crystal  symmetry  system  method  remark  result
zincblende cadmium monosulfide  F-43m, cubic  Li interstitial defect (Li_{i})  r2SCAN with HSE06 band edges  a lower state may be missing  max. stable charge state q 1 e; lowest stable charge state 0.00 e
the Σ35 (513)[11-2] symmetric tilt grain boundary in fcc Cu  -  pulled along its normal at 0 K with the lateral lattice held, 40-site bicrystal 4.4 Å across at its narrowest with boundaries 12 Å apart, 450 eV cutoff, strain counted from the clean bicrystal's length, tension positive  RPBE  -  normal stress at 18% strain 13.5 GPa; normal stress at 19.5% strain 13.9 GPa; normal stress at 20.25% strain 14.0 GPa
α-cristobalite SiO2(101) at a hydroxyl coverage of 4.9 nm⁻² (one OH per silanol Si)  -  reaction O-AlMeCl* + N2H4 → O-AlCl(NHNH2)* + CH4 (co-reactant's ligand exchange; following O-H* + AlMe2Cl → O-AlMeCl* + CH4; the grafted Al is bonded to one O and one OH of the surface), cell area 1.63 nm²  rev-vdW-DF2//r2SCAN+rVV10  not checked against measurements; includes a rearrangement of the surface  energy change on reactant adsorption (adsorbed minus separated) -1.21 eV
Be-substituted SiGe (F-43m, 1.56% Be occupancy on the Si site, 3.7×10²⁰ cm⁻³)  -  ordered-alloy model without spin-orbit coupling, periodic arrangement of neutral dopant atoms, undoped bulk r2SCAN cell dimensions  LAK on r2SCAN geometries  not checked against measurements  VBM shift upon doping, with host-core alignment 0.128 eV; spectral weight retained by the valence band edge 91 %; Be character at the top of the valence band 2.8 %; shift of the conduction band minimum on doping, referenced to the host atomic cores 0.048 eV; fraction of spectral weight preserved at the conduction band edge 99 %; percentage contribution of beryllium to the conduction band minimum (CBM) 0.2 %
Mg/W co-doped zinc-blende GaN (6.25% Mg and 2.08% W, as fractions of cation sites)  -  no applied stress, one SQS realization with cell contents Ga44Mg3WN48  GGA-PBEsol  not checked against measurements  ΔE vs. wurtzite (B4) 6.2 meV per formula unit
clean β-Si3N4(0001)  -  reaction SiCl3* → SiCl2* + Cl* (further dissociation; following Si2Cl6 → SiCl3* + SiCl3*; the grafted Si is bonded to one N of the surface; SiCl3 = trichlorosilyl), 1.50 nm² supercell  r2SCAN+rVV10  other bonds change too; the starting surface has a lower form  change in zero-point energy on reaction 0.00 eV
C_Si at the coincidence-site-lattice interface between Si-terminated NiSi2(111) and N-terminated TiN(111)  -  0.88 nm² of interface per solute atom, surface cell ratio 7:12, relative rotation 10.9°, residual TiN strain -2.8% / -2.8%  GGA-PBEsol  the same calculation in r2SCAN missed its lab check; an idealized interface, with no sites tried inside the TiN; the fracture surfaces are metastable; the conductor would break within itself first  Rice-Wang strengthening energy per solute atom (positive = strengthening, negative = embrittling), solute remaining on the NiSi2 surface -1.21 eV
Th migration along the Σ5 (310)[001] symmetric tilt grain boundary in fcc Ir  -  -  r²SCAN  this method missed its lab check  sum of migration energy along [001] and any defect formation energy 4.02 eV; sum of migration energy along [1-30] and any defect formation energy 3.73 eV; minimum activation energy over directions, referenced to bulk diffusion 0.73 eV; activation enthalpy of s·δ·D_gb relative to volume diffusion, lowest-energy direction -3.23 eV